First-principles data

BAl2N3 (Cc) | DFT (r2SCAN) | mean distance between the boron site and the 4 closest atoms: 1.631 Å
B3PAsSb (Cm) | DFT (r2SCAN) | mean distance between the boron site and the 4 closest atoms: 2.107 Å
BAl3P2Sb2 (Cm) | DFT (r2SCAN) | mean distance between the boron site and the 4 closest atoms: 2.274 Å